DFT results

Within DFT-r2SCAN, a free-standing 2D crystal of Zr2TiTe6 is found to have a vacuum work function of 5.02 eV.
Within HISS, the CaMg2P2O8 (10-11) surface (space group P-3) (film thickness 7.7 Å) (remark: doubtful: it includes the strain energy of another functional's geometry) is found to have a surface energy of 0.51 J/m^2.
Within TASK, Sr2MgS3 (space group P-3m1) is found to have a reciprocal of the direction-averaged inverse hole effective mass of 0.638 m_e.
The neutral point defect P_{As} (next to 2 Al and 2 In) in In5AlP4As2 (space group Pm) (periodic cell with 24 atoms) was studied in DSH, where its calculated largest eigenvalue gap in the neighborhood of the Fermi level equals 1.443 eV and its calculated energy gap between occupied and unoccupied states equals 1.443 eV.
Within DFT-r2SCAN, TaRhCu2 (space group I-4m2) is found to have an a-axis length of 3.761 Å and a unit-cell edge length c of 7.663 Å.
the Mn2FeCo (100) surface (space group I4/mmm) (film thickness 3.4 Å) was studied in MACE-MPA-0 (machine-learned potential), where its surface energy equals 2.21 J/m^2.
Nb2Fe3Co (space group R-3m) was studied in DFT-r2SCAN, where its a-axis length equals 4.891 Å and its unit-cell edge length c equals 11.84 Å.
Mn3P (space group Cmcm) was studied in DFT-PBEsol (remark: not the ground state), where its ΔEf equals -0.44 eV per atom.